Simulation summary

| Crystal | Space group | System | Functional | Result |
|---|---|---|---|---|
| LaYAgZn | P4mm, tetragonal | Zr dopant on an Y site (ZrY), substitution level 1/8 | DFT (PBEsol) | electronic density of states near the Fermi level (within about 0.4 eV) 0.937 states/eV per atom |
| Sc4GaGeC2(11-20) slab | P-6m2, hexagonal | 4.9 Å thick film | r²SCAN+SOC | electronic density of states near the Fermi level (within about 0.2 eV) 0.180 states/eV per atom |